Computed values

According to rev-vdW-DF2, the band of the N-C stretch of CH3 bonded to N (mixed with the N-C stretch of CH2 bonded to C and N; skeletal bend at Hf bonded to three N and O; the highest in wavenumber of 3 such; one mode per cell) at the reacting site after the step O-H* + Hf(NEtMe)4 → O-Hf(NEtMe)3* + HNEtMe on amorphous SiO₂ with 4.1 OH/nm² (cell area 1.5 nm²) (remark: such values missed their lab check in r2SCAN+rVV10; one small patch, and a learned potential made the glass; the product may have lower forms) has a wave number (harmonic) of 1150 cm^-1.
At the r2SCAN+rVV10 level, the band of the N-H stretch of weakly hydrogen-bonded NH bonded to two Si (one mode per cell) at the reacting site after the step N-H* + Si(nPr)Cl3 → N-Si(nPr)Cl2* + HCl on (0001) surface of β-Si₃N₄ bearing 6.0 NH₂ and 6.0 NH per square nanometer (cell area 1.5 nm²) (remark: such values missed their lab check in r2SCAN+rVV10; the product may have lower forms) shows a wave number (harmonic) of 3461 cm^-1 and a harmonic frequency ω of the deuterated analog (D for H) of 2528 cm^-1.
At the r2SCAN+rVV10 level, a gain peak (mostly the antisymmetric N-C stretch of CH3 bonded to N) in the infrared difference spectrum (after less before, reacting groups only, field normal to the surface, 20 cm-1 line width) of the step Si-H* + HfCp(NMe2)3 → Si-Hf(C5H5)(NMe2)2* + HNMe2 on Si(100)-(2×1):H with one H bonded to each Si of every dimer (cell area 1.2 nm²) (remark: the product may have lower forms) shows a wave number (harmonic) of 1178 cm^-1.